- orthorhombic CaCu2O3 (Cmmm): r2SCAN-L density of states within about 0.2 eV of the Fermi energy 0.351 states/eV per atom
- monoclinic WVN (C2/m): PBEsol density of states within about 0.2 eV of the Fermi energy 0.588 states/eV per atom, G_VRH 103.0 GPa, VRH Young's modulus 278.8 GPa, Drude ħω_p (rms average over x, y and z) 3.654 eV, mean ρ0 × λ over crystal directions 11.97 10⁻¹⁶ Ω m², Hill-averaged Poisson ratio 0.353
- monoclinic IrSnSe4 (C2/m): optB86b-vdW density of states within about 0.2 eV of the Fermi energy 0.650 states/eV per atom
- trigonal Zn2Ga2Sn (P-3m1): r2SCAN+rVV10 density of states within about 0.2 eV of the Fermi energy 0.412 states/eV per atom
- hexagonal TaMoPt6 (P-6m2): LDA (VWN) density of states within about 0.2 eV of the Fermi energy 0.554 states/eV per atom
- tetragonal BaAg2Sn2 (I4/mmm), biaxially strained by -0.75% in the (100) plane: TM density of states within about 0.2 eV of the Fermi energy 0.363 states/eV per atom, strain-induced change in total energy 1.364 meV per atom, half-trace of the in-plane stress tensor (compression negative) -1.017 GPa
- trigonal GaAl3N2As2 (P3m1), in the GaAl3N2P2 lattice: PBEsol density of states within about 0.2 eV of the Fermi energy 0.108 states/eV per atom
- TaV3CN3 (P4mm): r²SCAN density of states within about 0.2 eV of the Fermi energy 0.741 states/eV per atom